Within ωB97X-D3(BJ), gaseous B(iPr)Cl2 (name: dichloro(isopropyl)borane) is found to have a zero-point energy E_ZP of 2.754 eV.
the reaction Al(dmap)(CH3)* → Al(dmap)* + CH3* on Cu(111) (dmap: 1-dimethylamino-2-propoxide) was studied in optB88-vdW//rev-vdW-DF2 (remark: this method puts whole depositions too far uphill), where its ΔE_rxn (species adsorbed separately) equals 0.58 eV.
C2H4 adsorbed on Ir(211) was studied in RPBE//rev-vdW-DF2 (remark: the same calculation in rev-vdW-DF2 missed its lab check), where its ΔE_ads (negative for stable adsorption) equals -1.32 eV and its energy of formation from CH₄(g) and H₂(g) equals 1.10 eV.
Within rev-vdW-DF2, Ru_5 cluster on monolayer WSe₂ (unreacted with the surface) (remark: the same calculation in r2SCAN+rVV10 missed its lab check) is found to have an energy of the heaped or upright form less the flat-lying form of -1.70 eV.
Within ωB97M-V//ωB97X-D3(BJ), the gas-phase dissociation Mo(iPr)F5⁻ → MoF5 + iPr⁻ (remark: not checked against measurements) is found to have a dissociation energy at 0 K of 4.76 eV.
An O atom (bonded to 3 Ga; 3.54 Å from the defect) (the lower in coupling of 2 such) at interstitial H (charge +1; as a hydroxyl; nearest metals Ga at 2.4 Å, Ga at 2.5 Å, Ga at 2.8 Å, Ga at 3.3 Å and Ga at 3.3 Å) in Ga₂O₃ in the amorphous phase was studied in HSE06 on r2SCAN geometries (remark: such values missed their lab check; a learned potential made the glass; includes a lasting rearrangement of the glass), where its C_Q(¹⁷O) equals 3.84 MHz.
Within DFT (r2SCAN), an O vacancy holding one H in amorphous Ga-Zn oxide (Ga:Zn = 1:2) (mean over sites) (remark: a learned potential made the glass; not checked against measurements; leaves out levels buried in the valence band, so may be too shallow; some of its traps are shallow in r2SCAN, and may ionise in a larger cell) is found to have an ε_def − E_CBM (occupied Kohn-Sham level), q = -1 of -0.51 eV.
Within LAK + Boltzmann transport with a constant relaxation time, orthorhombic Ti₆Ge₅ (space group Ibam) (r2SCAN-relaxed structure, c < a < b) (remark: the same calculation in r2SCAN missed its lab check on Hall coefficients for a constant mean free path; the mean Hall coefficient's sign depends on the scattering that is assumed; so anisotropic that a polycrystal's value can lie far from the mean) is found to have an ordinary R_H (B ∥ a, B → 0, 295 K) of 7.54 ×10⁻¹⁰ m³/C, an ordinary R_H at 295 K (H ∥ b, low-field limit, negative if electron-like) of -0.009 ×10⁻¹⁰ m³/C, an ordinary weak-field Hall coefficient at 295 K with the field along the c axis (negative for electron-like carriers) of 1.57 ×10⁻¹⁰ m³/C and an orientationally averaged weak-field ordinary Hall coefficient at 295 K of 3.03 ×10⁻¹⁰ m³/C.
TiCr2 (space group Fd-3m) was studied in DFT (r2SCAN) (remark: not checked against measurements), where its ballistic-limit conductance per cross-sectional area, current crossing the (001) plane equals 0.556 ×10¹⁵ S/m², its ballistic-limit conductance per cross-sectional area, current crossing the (110) plane equals 0.568 ×10¹⁵ S/m², its ballistic-limit conductance per cross-sectional area, current crossing the (111) plane equals 0.566 ×10¹⁵ S/m² and its orientation-averaged ballistic conductance per unit area equals 0.568 ×10¹⁵ S/m².
One CO2 molecule in organosilicate glass (SiCOH) with one methyl group to each Si (modelled as Si22C22O33H66) (at one cell's lowest site, centred 1.25 Å from the nearest atom of the undisturbed glass, closest contact O to H 2.53 Å) was studied in PBE0-D3(BJ) on r2SCAN+rVV10 geometries (remark: not checked against measurements; the glass is a bond-switching model), where its incorporation energy relative to the isolated gas species (negative if bound) equals -0.34 eV.
Co(NH₂)⁺ formation from gas-phase CoCl(NH₂) (e⁻ + CoCl(NH₂) → Co(NH₂)⁺ + Cl + 2e⁻) was studied in ωB97M-V//ωB97X-D3(BJ) (remark: not checked against measurements), where its 0 K thermochemical limit for the reaction equals 11.77 eV.
Interstitial Ga in InGaZnO4 (space group P2/m) (Ga and Zn ordered in rows, charge +2, spin 1/2, about Cs symmetry, nucleus: In with 4 O at 2.07 to 2.12 Å, 2 Ga at 2.47 to 2.92 Å and 2 Zn at 2.89 Å, part of the defect and with the most spin) was studied in r2SCAN on HSE06 geometries (remark: this charge is never the stable one; the isotropic part lacks core polarization), where its indium-115 isotropic HFC constant equals 3298 MHz and its anisotropic ¹¹⁵In hyperfine interaction constant b (A∥ = a + 2b) equals 69.2 MHz.
The reaction [C2H3O2]* + Ru(EtCp)2 → EtCp* + [C2H3O2]Ru(EtCp)* (Ru(EtCp)2 = bis(ethylcyclopentadienyl)ruthenium) at a full inhibitor layer of acetic acid (bound by AcOH → C2H3O2* + ½ H2; 7.6 per nm²) on pristine Ru(0001) (A = 1.57 nm², P = 10 Pa) was studied in transition-state theory on rev-vdW-DF2//r2SCAN+rVV10 (remark: not checked against measurements; from a constrained structure, not a true saddle; its electronic state is in doubt; with estimated vibrations), where its log10(k/s⁻¹) from the adsorbed state at 250 °C equals -65.5.
Within ωB97X-D3(BJ), gaseous B(NH3)⁻ (singlet, in loosely held pieces, anion of: ammineboron) is found to have a Hirshfeld charge on B of -0.47 e.
Substitutional Al on the Ti site (AlTi) in antiferrodistortive strontium titanate (charge 0, spin 1/2, about C1 symmetry, nucleus: Ti with 6 O at 1.82 to 2.16 Å, 2.16 Å from the atom with the most spin) was studied in r2SCAN on HSE06 geometries (remark: this charge is never the stable one; some of the distortion may be the host's own), where its spin-up minus spin-down electron count in the atom's Voronoi cell equals -0.019 electrons.
A Cl atom (in Cl2HHfO; bonded to Hf; accepting an H bond from O; Cl-Hf 2.46 Å) of the adsorbed product of the step O-HfCl3* + H2O → O-HfCl2(OH)* + HCl (earlier: HfCl4 binds at O-H and loses Cl as HCl) on surface-hydroxylated (0001) α-Al₂O₃ (areal density of bridging OH = 15.3 nm⁻²) (at a coverage of 0.73/nm²) was studied in HSE06 ΔSCF on r2SCAN+rVV10 geometries (remark: its lab check passed, but had no case like this; the product may have lower forms), where its Cl 2p3/2 BE (vs. E_vac of the adsorbate-free surface, one-point calibration to experiment) equals 202.55 eV.
gaseous GaEt3⁺ (doublet, cation of: triethylgallium (TEGa)) was studied in ωB97X-D3(BJ), where its Hirshfeld charge on Ga equals 0.64 e, its least positive Hirshfeld charge on one ethyl ligand equals 0.03 e, its most positive Hirshfeld charge on one ethyl ligand equals 0.30 e, its Ga Hirshfeld spin population equals 0.14, its lowest Hirshfeld spin population on one ethyl ligand equals 0.07 and its highest Hirshfeld spin population on one ethyl ligand equals 0.74.
The V_Ga defect at the 90° Shockley partial with As core in cubic gallium arsenide (space group F4̄3m) (Burgers vector 1/6⟨112⟩, line along ⟨110⟩, glide plane (111), core structure: glide set, with the double-period reconstruction, one defect per 16.0 Å of line) was studied in HSE06 on r2SCAN geometries (remark: not checked against measurements; includes the potential of a charged line, which depends on the cell), where its core-site defect level (-1/-3) above bulk E_v equals 0.63 eV.
Within HSE06 on r2SCAN geometries, an O atom (bonded to 2 In, 1 Ga and 1 Zn at 1.87 to 2.57 Å) in amorphous InGaZnO_x (In/Ga/Zn molar ratio 3/1/2) (undefected host, quenched structure no. 7) (remark: such values missed their lab check; a learned potential made the glass; the sign means little, as η is near 1) is found to have a C_Q(¹⁷O) of -2.69 MHz.
Within DFT (r2SCAN), Pt2CuIn (space group P4/mmm) is found to have a lattice constant a of 4.0411 angstrom and a cell parameter along the c axis of 3.7763 angstrom.
An O atom (bonded to 2 Ga and 2 Zn; 3.01 Å from the defect) at an O vacancy holding one H (charge -1; as H on metal; the missing O was bonded to 1 In and 2 Zn; nearest metals Zn at 1.8 Å, In at 2.1 Å, Zn at 2.8 Å, Zn at 2.8 Å and Zn at 3.0 Å) in amorphous InGaZnO_x (In/Ga/Zn molar ratio 1/3/6) was studied in LAK on r2SCAN geometries (remark: such values missed their lab check; a learned potential made the glass; it may ionize in a larger cell; metals trap two of the electrons, and in HSE06 such forms are almost never as stable as charge +1), where its C_Q(¹⁷O) equals 1.85 MHz.
cubic Al₂RhLi (space group Fm3̄m) (J ⟂ [11̄0] within the (110) surface plane, single crystal, Fuchs-Sondheimer-type diffuse surfaces with p = 0) was studied in r2SCAN + a Boltzmann size-effect model (remark: not checked against measurements; its bulk resistivity comes from a calculation that missed its lab check), where its resistivity of a 5 nm wide square wire at 295 K equals 26.2 uOhm cm, its resistivity of a 10 nm wide square wire at 295 K equals 17.4 uOhm cm and its resistivity of a 20 nm wide square wire at 295 K equals 12.8 uOhm cm.
Within r2SCAN ΔSCF on r2SCAN+rVV10 geometries, a C atom (bonded to 3 H and Si; one of 3 alike) of intact adsorbed SiMe3Cl on bare Rh(111) surface (at a coverage of 1.01/nm²) (remark: not checked against measurements; at best metastable, as a reacted form is lower; the hole is probably overscreened in this small cell) is found to have a C 1s XPS chemical shift vs. C bonded to 3 H and Si in TMCS vapor with the work function of the adsorbate-free surface added of -0.93 eV and a final-state (screening) part of the C 1s shift (relative to C bonded to 3 H and Si in gaseous SiMe3Cl, after adding the adsorbate-free surface's work function) of -2.04 eV.
An O atom (bonded to 2 In, 1 Ga and 1 Zn; 2.78 Å from the defect) at interstitial H (charge +1; as a hydroxyl; nearest metals Ga at 2.3 Å, Zn at 2.6 Å, Ga at 2.9 Å, In at 3.1 Å and Ga at 3.2 Å) in amorphous InGaZnO_x (In/Ga/Zn molar ratio 2/2/1) was studied in DFT (r2SCAN) (remark: not checked against measurements; a learned potential made the glass; includes a lasting rearrangement of the glass; without the cell's charged background, about 0.2 eV higher per unit of positive charge; with the core hole its sign may differ), where its initial-state O 1s binding energy relative to the average for oxygen in the defect-free film equals 0.54 eV and its O 1s BE shift (initial state only, same atom, defective minus pristine) equals -0.07 eV.